Simulation summary

RhPb15S32 (P1), (1 0 -1)-oriented surface / r²SCAN / E_surf: 0.28 J/m2
Ba3Ge2Bi3O3H3 (C2/m) / r2SCAN+rVV10 / E_f: -1.15 eV/atom